## MoO3 (R3c), electrons
r2SCAN+SOC results
Seebeck coefficient (1e+18 cm⁻³ doping, 600 K): -755 μV K⁻¹
Seebeck coefficient (1e+19 cm⁻³ doping, 600 K): -557 μV K⁻¹
Seebeck coefficient (1e+20 cm⁻³ doping, 600 K): -360 μV K⁻¹
Seebeck coefficient (1e+21 cm⁻³ doping, 600 K): -177 μV K⁻¹

## zinc palladium fluoride (ZnPdF6) (R-3), conduction electrons
HSE06+SOC results
Seebeck coefficient (1e+18 cm⁻³ doping, 600 K): -806 μV K⁻¹
Seebeck coefficient (1e+19 cm⁻³ doping, 600 K): -607 μV K⁻¹
Seebeck coefficient (1e+20 cm⁻³ doping, 600 K): -409 μV K⁻¹
Seebeck coefficient (1e+21 cm⁻³ doping, 600 K): -214 μV K⁻¹

## monoclinic CoSb2 (P2_1/c), valence-band holes
r2SCAN+SOC results
remark: The undoped crystal's own electrons and holes change the coefficient by 10 μV/K or more up to 10²⁰ per cm³ at 300 K, up to 10²⁰ at 600 K and up to 10²¹ at 900 K, and the second set's often at heavier doping and lower temperature too. Those values, of which some even have their sign reversed, hang on the overlap, and on giving electrons and holes the same relaxation time. HSE06 gives these bands no gap
Seebeck coefficient (1e+18 cm⁻³ doping, 600 K): -1 μV K⁻¹
Seebeck coefficient (1e+19 cm⁻³ doping, 600 K): 1 μV K⁻¹
Seebeck coefficient (1e+20 cm⁻³ doping, 600 K): 21 μV K⁻¹
Seebeck coefficient (1e+21 cm⁻³ doping, 600 K): 48 μV K⁻¹

## barium silver sulfide (Ba3Ag2S4) (C2/m), valence-band holes
HSE06+SOC results
Seebeck coefficient (1e+18 cm⁻³ doping, 600 K): 694 μV K⁻¹
Seebeck coefficient (1e+19 cm⁻³ doping, 600 K): 496 μV K⁻¹
Seebeck coefficient (1e+20 cm⁻³ doping, 600 K): 302 μV K⁻¹
Seebeck coefficient (1e+21 cm⁻³ doping, 600 K): 135 μV K⁻¹